{"compound": "(101) face of α-cristobalite (SiO2) bearing 4.9 single silanols (≡Si–OH) per square nanometre", "system": "reaction O-SiH(NMe2)2* + MeOH → O-SiH(NMe2)(OMe)* + HNMe2 (co-reactant's ligand exchange; following O-H* + SiH(NMe2)3 → O-SiH(NMe2)2* + HNMe2; the grafted Si is bonded to one O of the surface), periodic cell with a 1.63 nm² cross section", "method": "HSE06-D3(BJ)//r2SCAN+rVV10", "remark": "not checked against measurements", "reactant adsorption energy (negative if bound) [eV]": -0.78, "reaction energy with reactants and products at infinite separation [eV]": -0.38, "E(separated products) − E(separated reactants) at the best site found [eV]": -0.58, "energy change on going from infinitely separated reactants to surface-bound products, before any desorb [eV]": -0.80, "desorption energy of the gaseous byproduct [eV]": 0.42}
{"compound": "clean (10-10) surface of GaN", "system": "reaction Ga(CH3)3(g) → Ga(CH3)2* + CH3* (dissociative adsorption; Ga(CH3)2 goes to the N atom and CH3 to the Ga atom) at two top atoms that face each other across a trough (bare Ga and bare N), 1.32 nm² slab cell", "method": "rev-vdW-DF2//r2SCAN+rVV10", "remark": "not checked against measurements", "adsorption energy before reaction (negative if bound) [eV]": -1.35, "energy of reaction, from isolated reactants to product [eV]": -1.73}
{"compound": "bromine-passivated Si(100)-2×1 surface with one bromine atom on each dimer atom", "system": "etch step (*Si)2(*SiBr)SiBr + Cl2(g) → (*Si)2SiBrCl + *SiBrCl (Cl2 breaking the Si-Si dimer bond), periodic slab with a lateral area of 1.18 nm²", "method": "rev-vdW-DF2//r2SCAN+rVV10", "remark": "not checked against measurements", "reactant adsorption energy (negative if bound) [eV]": -0.21, "ΔE_rxn from isolated reactants to product [eV]": -0.95}
{"compound": "hydroxylated monoclinic HfO2(001), with 7.6 bridging OH per nm²", "system": "reaction O-H* + TiCl4 → O-TiCl3* + HCl (first ligand exchange), periodic cell with a 1.06 nm² cross section", "method": "rev-vdW-DF2//r2SCAN+rVV10", "remark": "not checked against measurements", "reactant adsorption energy (negative if bound) [eV]": -1.81, "reaction energy with reactants and products at infinite separation [eV]": -0.99, "E(separated products) − E(separated reactants) at the best site found [eV]": -1.34, "energy change on going from infinitely separated reactants to surface-bound products, before any desorb [eV]": -1.52, "desorption energy of the gaseous byproduct [eV]": 0.53}